amorphous InGaZnO4 of low density (5.24 g/cm³), O atom (bonded to 1 In and 2 Ga; 2.53 Å from the defect) at interstitial H (charge -1; as H on metal; nearest metals In at 1.9 Å, In at 2.1 Å, Ga at 3.1 Å, Ga at 3.1 Å and Zn at 3.4 Å) | r²SCAN (remark: such values missed their lab check; a learned potential made the glass; usually not the lowest form at this charge) | C_Q (e²qQ/h) of ¹⁷O 5.85 MHz | EFG tensor asymmetry 0.24
a-InGaZnO (In:Ga:Zn = 3:2:1), O atom (bonded to 3 In at 2.07 to 2.13 Å), undefected host, quenched structure no. 2 | r²SCAN (remark: such values missed their lab check; a learned potential made the glass) | C_Q (e²qQ/h) of ¹⁷O 6.16 MHz | EFG tensor asymmetry 0.33
amorphous ternary oxide containing gallium and zinc in a mole ratio of 5 to 1, O atom (bonded to 3 Ga; 3.08 Å from the defect) at an O vacancy holding one H (charge +1; as H on metal; the missing O was bonded to 3 Ga; nearest metals Ga at 1.8 Å, Ga at 2.0 Å, Ga at 2.0 Å, Zn at 3.2 Å and Ga at 3.4 Å) | r²SCAN (remark: such values missed their lab check; a learned potential made the glass; includes a lasting rearrangement of the glass) | C_Q (e²qQ/h) of ¹⁷O 5.40 MHz | EFG tensor asymmetry 0.69
a-InGaZnO (In:Ga:Zn = 1:2:1), O atom (bonded to 3 Ga and 1 Zn at 1.92 to 2.06 Å), undefected host, quenched structure no. 1 | r²SCAN with semicore states (remark: such values missed their lab check; a learned potential made the glass) | C_Q (e²qQ/h) of ¹⁷O 2.93 MHz
amorphous ternary oxide containing indium and gallium in a mole ratio of 3 to 1, O atom (bonded to 3 In and 1 Ga; to 3 In without the defect; 3.20 Å from the defect) at an O vacancy (charge 0; the missing O was bonded to 3 In and 1 Ga; nearest metals Ga at 1.5 Å, In at 1.8 Å, In at 2.4 Å, In at 3.3 Å and Ga at 3.3 Å) | LAK on r²SCAN geometries (remark: such values missed their lab check; a learned potential made the glass) | C_Q (e²qQ/h) of ¹⁷O -2.24 MHz
a-InGaZnO (In:Ga:Zn = 2:1:1), O atom (bonded to 1 In and 2 Zn at 1.87 to 2.06 Å), undefected host, quenched structure no. 5 | r²SCAN with semicore states (remark: such values missed their lab check; a learned potential made the glass) | C_Q (e²qQ/h) of ¹⁷O 5.11 MHz
a-InGaZnO (In:Ga:Zn = 1:1:4), O atom (bonded to 2 Ga and 2 Zn at 1.91 to 2.05 Å), undefected host, quenched structure no. 2 | LAK on r²SCAN geometries (remark: such values missed their lab check; a learned potential made the glass; the sign means little, as η is near 1) | C_Q (e²qQ/h) of ¹⁷O -2.20 MHz
a-InGaZnO (In:Ga:Zn = 5:1:3), O atom (bonded to 2 In and 2 Zn at 1.92 to 2.61 Å), undefected host, quenched structure no. 3 | HSE06 on r²SCAN geometries (remark: such values missed their lab check; a learned potential made the glass) | C_Q (e²qQ/h) of ¹⁷O 2.09 MHz
amorphous ternary oxide containing indium and zinc in a mole ratio of 2 to 1, O atom (bonded to 2 In and 2 Zn at 2.03 to 2.10 Å), undefected host, quenched structure no. 1 | r²SCAN (remark: such values missed their lab check; a learned potential made the glass) | C_Q (e²qQ/h) of ¹⁷O 2.71 MHz | EFG tensor asymmetry 0.45
amorphous Ga$_2$O$_3$, O atom (bonded to 3 Ga; 3.22 Å from the defect) at an O vacancy holding one H (charge -1; as H on metal; the missing O was bonded to 3 Ga; nearest metals Ga at 1.7 Å, Ga at 1.9 Å, Ga at 2.3 Å, Ga at 3.4 Å and Ga at 3.6 Å) | LAK on r²SCAN geometries (remark: such values missed their lab check; a learned potential made the glass; metals trap two of the electrons, and in HSE06 such forms are almost never as stable as charge +1) | C_Q (e²qQ/h) of ¹⁷O 4.50 MHz
a-InGaZnO (In:Ga:Zn = 5:1:6), O atom (bonded to 2 In and 1 Ga; 2.29 Å from the defect) at interstitial H (charge -1; as a hydroxyl; nearest metals In at 2.6 Å, In at 2.7 Å, In at 2.7 Å, Zn at 2.8 Å and Ga at 2.9 Å) | HSE06 on r²SCAN geometries (remark: such values missed their lab check; a learned potential made the glass; metals trap two of the electrons, and in HSE06 such forms are almost never as stable as charge +1; includes a lasting rearrangement of the glass; the sign means little, as η is near 1) | C_Q (e²qQ/h) of ¹⁷O 5.21 MHz
amorphous ternary oxide containing indium and zinc in a mole ratio of 1 to 1, O atom (bonded to 4 In; 3.03 Å from the defect) at interstitial H (charge -1; as H on metal; nearest metals In at 1.8 Å, Zn at 1.9 Å, In at 2.5 Å, In at 2.8 Å and Zn at 2.8 Å) | LAK on r²SCAN geometries (remark: such values missed their lab check; a learned potential made the glass; usually not the lowest form at this charge) | C_Q (e²qQ/h) of ¹⁷O 2.19 MHz
amorphous In-Ga oxide (In:Ga = 1:1), O atom (bonded to 2 In and 1 Ga; 3.95 Å from the defect) at an O vacancy holding one H (charge -1; as H on metal; the missing O was bonded to 1 In and 2 Ga; nearest metals Ga at 1.9 Å, Ga at 2.0 Å, In at 2.2 Å, In at 3.1 Å and Ga at 3.2 Å) | LAK on r²SCAN geometries (remark: such values missed their lab check; a learned potential made the glass; it may ionize in a larger cell; metals trap two of the electrons, and in HSE06 such forms are almost never as stable as charge +1) | C_Q (e²qQ/h) of ¹⁷O 4.72 MHz
amorphous In-Ga-Zn oxide (In:Ga:Zn = 2:1:2), O atom (bonded to 1 In, 1 Ga and 1 Zn; to 2 In, 1 Ga and 1 Zn without the defect; 2.32 Å from the defect) at an O vacancy (charge 0; the missing O was bonded to 1 In and 2 Ga; nearest metals Ga at 1.2 Å, In at 1.9 Å, Ga at 2.1 Å, Ga at 3.3 Å and Zn at 3.4 Å) | HSE06 on r²SCAN geometries (remark: such values missed their lab check; a learned potential made the glass; it may ionize in a larger cell; the sign means little, as η is near 1) | C_Q (e²qQ/h) of ¹⁷O -4.58 MHz
a-InGaZnO (In:Ga:Zn = 1:3:2), O atom (bonded to 2 In and 2 Ga at 1.96 to 2.33 Å), undefected host, quenched structure no. 1 | LAK on r²SCAN geometries (remark: such values missed their lab check; a learned potential made the glass) | C_Q (e²qQ/h) of ¹⁷O 2.49 MHz
a-InGaZnO (In:Ga:Zn = 2:1:3), O atom (neighbours Ga at 1.87 Å (which has 4 O), Zn at 1.91 Å (5 O), Zn at 2.15 Å (3 O), In at 2.37 Å (5 O); 3.12 Å from the defect) at an O vacancy holding one H (charge -1; as H on metal; the missing O was bonded to 2 In, 1 Ga and 1 Zn; nearest metals In at 2.1 Å, Zn at 2.1 Å, Ga at 2.1 Å, In at 2.2 Å and Zn at 3.3 Å) | LAK on r²SCAN geometries (remark: such values missed their lab check; a learned potential made the glass; metals trap two of the electrons, and in HSE06 such forms are almost never as stable as charge +1; includes a lasting rearrangement of the glass) | C_Q (e²qQ/h) of ¹⁷O 2.44 MHz | EFG tensor asymmetry 0.10
a-InGaZnO (In:Ga:Zn = 3:1:2), O atom (bonded to 2 In and 1 Ga; 3.99 Å from the defect) at an O vacancy (charge 0; the missing O was bonded to 3 In and 1 Zn; nearest metals Zn at 1.6 Å, In at 1.9 Å, In at 2.5 Å, In at 2.9 Å and In at 3.1 Å) | r²SCAN (remark: such values missed their lab check; a learned potential made the glass; it may ionize in a larger cell) | C_Q (e²qQ/h) of ¹⁷O 5.54 MHz | EFG tensor asymmetry 0.14
a-InGaZnO (In:Ga:Zn = 4:1:1), O atom (bonded to 4 In at 2.14 to 2.21 Å), undefected host, quenched structure no. 2 | r²SCAN with semicore states (remark: such values missed their lab check; a learned potential made the glass) | C_Q (e²qQ/h) of ¹⁷O 0.94 MHz
amorphous ternary oxide containing indium and zinc in a mole ratio of 5 to 1, O atom (bonded to 3 In and 1 Zn; 3.01 Å from the defect) at an O vacancy (charge 0; the missing O was bonded to 3 In; nearest metals In at 1.9 Å, In at 2.5 Å, In at 2.5 Å, In at 3.1 Å and In at 3.3 Å) | r²SCAN (remark: such values missed their lab check; a learned potential made the glass; it may ionize in a larger cell) | C_Q (e²qQ/h) of ¹⁷O -2.80 MHz | EFG tensor asymmetry 0.88
amorphous In-Ga-Zn oxide (In:Ga:Zn = 10:1:1), O atom (bonded to 3 In and 1 Zn; 3.34 Å from the defect) at interstitial H (charge -1; as H on metal; nearest metals In at 1.8 Å, In at 2.1 Å, In at 2.9 Å, In at 2.9 Å and In at 3.2 Å) | HSE06 on r²SCAN geometries (remark: such values missed their lab check; a learned potential made the glass; usually not the lowest form at this charge) | C_Q (e²qQ/h) of ¹⁷O 3.60 MHz
amorphous ternary oxide containing gallium and zinc in a mole ratio of 2 to 1, O atom (bonded to 2 Ga and 1 Zn; 3.81 Å from the defect) at interstitial H (charge +1; as a hydroxyl; nearest metals Ga at 2.2 Å, Ga at 2.3 Å, Ga at 2.6 Å, Ga at 2.8 Å and Ga at 3.4 Å) | HSE06 on r²SCAN geometries (remark: such values missed their lab check; a learned potential made the glass) | C_Q (e²qQ/h) of ¹⁷O 5.03 MHz
a-InGaZnO (In:Ga:Zn = 4:2:3), O atom (bonded to 2 In and 1 Ga; 2.90 Å from the defect) at an O vacancy holding two H (charge 0; as two H on metals; the missing O was bonded to 3 In; nearest metals In at 1.9 Å, In at 2.2 Å, In at 2.3 Å, Zn at 2.9 Å and Zn at 3.2 Å) | HSE06 on r²SCAN geometries (remark: such values missed their lab check; a learned potential made the glass) | C_Q (e²qQ/h) of ¹⁷O 3.64 MHz
a-InGaZnO (In:Ga:Zn = 2:2:1), O atom (bonded to 1 In and 2 Ga; 2.52 Å from the defect) at interstitial H (charge +1; as a hydroxyl; nearest metals Ga at 2.4 Å, Zn at 2.6 Å, In at 2.7 Å, Ga at 2.8 Å and In at 2.9 Å) | LAK on r²SCAN geometries (remark: such values missed their lab check; a learned potential made the glass; the sign means little, as η is near 1) | C_Q (e²qQ/h) of ¹⁷O 4.42 MHz
amorphous ternary oxide containing indium and zinc in a mole ratio of 1 to 2, O atom (bonded to 1 In and 2 Zn; to 2 In and 2 Zn without the defect; 3.82 Å from the defect) at an O vacancy holding two H (charge +2; as one H on metal and a hydroxyl; the missing O was bonded to 2 In and 2 Zn; nearest metals Zn at 2.0 Å, In at 2.1 Å, In at 2.6 Å, Zn at 3.0 Å and Zn at 3.0 Å) | HSE06 on r²SCAN geometries (remark: such values missed their lab check; a learned potential made the glass) | C_Q (e²qQ/h) of ¹⁷O 2.60 MHz